formula  system  method  remark  initial-state ΔBE(O 1s) vs. the O mean in the defect-free film [eV]  change in the atom's initial-state O 1s binding energy on introducing the defect [eV]
low-density amorphous InGaZnO4 (5.24 g/cm³)  O atom (bonded to 2 In and 1 Ga; 3.86 Å from the defect) at an O vacancy (charge +2; the missing O was bonded to 1 In and 3 Zn; nearest metals In at 2.2 Å, Zn at 2.3 Å, Zn at 2.4 Å, Zn at 2.5 Å and Ga at 3.6 Å)  DFT (r2SCAN)  not checked against measurements; a learned potential made the glass; includes a lasting rearrangement of the glass; without the cell's charged background, about 0.2 eV higher per unit of positive charge; with the core hole its sign may differ  -0.04  0.31